* P42/nmc-phase Hf0.5Zr0.5O2 whose cation sites are 6.25% Ga and whose O sites are 1.56% vacant, the vacancies compensating the dopant, polar-phase (111) in-plane lattice, ε_∥ = +2%, this phase in its lowest-energy epitaxial orientation, single quasirandom Hf15Zr15Ga2O63 supercell: HSE06 on r2SCAN+rVV10 geometries (remark: not checked against measurements; the tetragonal cell is distorted, and is tetragonal only on average) highest occupied electronic level measured from that of the polar Pca2_1 film, with energies lined up at the anions -0.11 eV, conduction-band offset relative to the polar Pca21 film (anion-aligned) 0.49 eV
* polar orthorhombic ZrO2 (space group 29) with cation-site Sc at 6.25% and compensating O vacancies on 1.56% of the O sublattice, polar-phase (111) in-plane lattice, ε_∥ = +3%, this phase in its lowest-energy epitaxial orientation, single quasirandom Zr30Sc2O63 supercell: HSE06 on r2SCAN+rVV10 geometries (remark: not checked against measurements; the polar phase is strongly distorted; the best-oriented polar phase is strongly distorted) highest occupied electronic level measured from that of the polar Pca2_1 film, with energies lined up at the anions 0.00 eV, conduction-band offset relative to the polar Pca21 film (anion-aligned) 0.00 eV
* P42/nmc-phase HfO2 whose cation sites are 3.12% Ba and whose O sites are 1.56% vacant, the vacancies compensating the dopant, polar-phase (111) in-plane lattice, ε_∥ = -3%, this phase in its lowest-energy epitaxial orientation, single quasirandom Hf31BaO63 supercell: HSE06 on r2SCAN+rVV10 geometries (remark: not checked against measurements; the tetragonal cell is distorted, and is tetragonal only on average) highest occupied electronic level measured from that of the polar Pca2_1 film, with energies lined up at the anions 0.08 eV, conduction-band offset relative to the polar Pca21 film (anion-aligned) 0.42 eV
* silicon-doped HfO2, monoclinic P21/c polymorph, 6.25% cation-site doping, polar-phase (111) in-plane lattice, ε_∥ = 0%, this phase in its lowest-energy epitaxial orientation, single quasirandom Hf30Si2O64 supercell: HSE06 on r2SCAN+rVV10 geometries (remark: not checked against measurements; the monoclinic phase is strongly distorted) highest occupied electronic level measured from that of the polar Pca2_1 film, with energies lined up at the anions -0.05 eV, conduction-band offset relative to the polar Pca21 film (anion-aligned) -0.01 eV
* Al:ZrO2 in the antipolar Pbca phase, 6.25 cation% Al, with compensating V_O on 1.56% of O sites, polar-phase (111) in-plane lattice, ε_∥ = -1%, this phase in its lowest-energy epitaxial orientation, single quasirandom Zr30Al2O63 supercell: HSE06 on r2SCAN+rVV10 geometries (remark: not checked against measurements; the polar phase is strongly distorted) highest occupied electronic level measured from that of the polar Pca2_1 film, with energies lined up at the anions -0.04 eV, conduction-band offset relative to the polar Pca21 film (anion-aligned) 0.08 eV
* cerium-doped HfO2, monoclinic P21/c polymorph, 6.25% cation-site doping, polar-phase (111) in-plane lattice, ε_∥ = +3%, this phase in its lowest-energy epitaxial orientation, single quasirandom Hf30Ce2O64 supercell: HSE06 on r2SCAN+rVV10 geometries (remark: not checked against measurements) highest occupied electronic level measured from that of the polar Pca2_1 film, with energies lined up at the anions -0.13 eV, conduction-band offset relative to the polar Pca21 film (anion-aligned) 0.15 eV
* orthorhombic antipolar polymorph of ZrO2 with Pbca symmetry, lattice-matched to the polar phase's (111) plane under 0% biaxial strain, in its own preferred orientation by energy: HSE06 on r2SCAN+rVV10 geometries (remark: not checked against measurements) highest occupied electronic level measured from that of the polar Pca2_1 film, with energies lined up at the anions -0.12 eV, conduction-band offset relative to the polar Pca21 film (anion-aligned) -0.17 eV
* antipolar orthorhombic (Pbca) Hf0.5Zr0.5O2 with Mg on 3.12% of the cation sites and compensating vacancies on 1.56% of the O sites, clamped to the polar phase's (111) plane at -2% biaxial strain, in its own lowest orientation, one quasi-random Zr16Hf15MgO63 cell: HSE06 on r2SCAN+rVV10 geometries (remark: not checked against measurements) highest occupied electronic level measured from that of the polar Pca2_1 film, with energies lined up at the anions -0.12 eV, conduction-band offset relative to the polar Pca21 film (anion-aligned) 0.09 eV